Simulation summary

[DFT (PBE)] BiBr6In, 2D sheet, strained +4.8% along both in-plane axes: ionization energy = 7.3 eV
[HSE06 hybrid DFT] In2SeTe, 2D sheet, uniaxial strain of +2% in the sheet plane, transverse to the shortest primitive vector (remark: doubtful): ionization energy = 5.8 eV
[PW91] ClNZn2, 2D sheet (remark: doubtful): ionization energy = 4.1 eV
[HSE06@PBE] GeS, 2D sheet: ionization energy = 5.5 eV
[DFT (PBEsol)] PtS4Se4Sn2Zr, 2D sheet, uniaxial strain of +1.5% in the sheet plane, transverse to the shortest primitive vector: ionization energy = 5.8 eV
[PBE+D3(BJ)] AlCuI4, 2D sheet, strained +1% along both in-plane axes: ionization energy = 4.8 eV
[DFT-LDA] HfSe2, sheet: ionization energy = 5.6 eV
[DFT (PBE)] BiSbTe3, sheet: ionization energy = 5.1 eV
[r2SCAN meta-GGA] ClCrO, 2D sheet: ionization energy = 6.5 eV
[DFT (PBE)] GeS4Sn, 2D sheet: ionization energy = 6.6 eV
[DFT (PBEsol)] AlGaIn2Se6, 2D sheet, strained +6% along both in-plane axes: ionization energy = 5.8 eV
[DFT (PBEsol)] SnSe, sheet, +4.5% biaxial strain in its plane: ionization energy = 4.8 eV
[DFT (PBE)] MoTe4W, 2D sheet: ionization energy = 4.7 eV
[HSE06 hybrid DFT] Sb2SnTe4, 2D sheet (remark: doubtful: the step to a band edge, which was taken from another method's bands, may not hold here): ionization energy = 4.9 eV
[HSE06@PBE] Ge2InS5Sb, 2D sheet, strained +2.4% along both in-plane axes (remark: doubtful): ionization energy = 6.0 eV
[HSE06@PBE] Ga4TeSeS2, sheet (remark: doubtful): ionization energy = 5.7 eV
[DFT-LDA] SnSSe, sheet: ionization energy = 6.3 eV
[r2SCAN meta-GGA] HfS3, 2D sheet, fixed TiS3 cell: ionization energy = 5.6 eV
[DFT-LDA] S4SnZr, 2D sheet, strained +0.5% along both in-plane axes: ionization energy = 6.7 eV
[r2SCAN meta-GGA] Ga6TeSe3S2, sheet (remark: doubtful): ionization energy = 6.2 eV
[DFT (PBEsol)] HfS6Zr2, 2D sheet: ionization energy = 6.3 eV
[DFT (PBE)] InGaTe2, sheet (remark: doubtful): ionization energy = 5.4 eV
[DFT (PBE)] InGaS2, sheet (remark: doubtful): ionization energy = 6.5 eV
[PBEsol+U] BrINi, 2D sheet (remark: doubtful): ionization energy = 5.3 eV